DFT results

B$_5$N$_4$Sb (space group I$\bar{4}$m2, no. 119)
functional: SevenNet-l3i5 (machine-learned potential)
mean atomic volume: 7.8 A^3/atom